crystal & symmetry & case & functional & remark & result \\
\hline
IrAl & Pm-3m & Os migration by the vacancy mechanism, starting from Os on Al's site and a vacancy of Al, whose lowest pair has Os moved to Ir's site & optB86b-vdW on r2SCAN geometries & the same calculation in r2SCAN missed its lab check; an upper bound & E$_a$ for diffusion at constant c$_v$ 1.58 eV \\
a-InZnO (In:Zn = 1:1) & - & Zn atom (neighbours O at 1.85, 1.86, 2.13 and 2.15 Å; nearest metal Zn at 2.77 Å; 2.11 Å from the defect) at an O vacancy (charge +2; the missing O was bonded to 1 In and 2 Zn; nearest metals Zn at 2.0 Å, Zn at 2.1 Å, In at 2.2 Å, Zn at 3.4 Å and Zn at 3.6 Å) & r2SCAN ΔSCF & not checked against measurements; a learned potential made the glass; without the cell's charged background, about 0.2 eV higher per unit of positive charge & zinc 2p core-level binding energy minus its mean value in the film without defects 0.26 eV \\